DFT results

Q: What does r2SCAN give for Co₂Al₄O₉ (No. 165)?
A: The G is 165 GPa and the Young's modulus E is 408 GPa.

Q: What does r2SCAN give for ErMg₂S₃ (No. 164)?
A: The K0 is 87 GPa.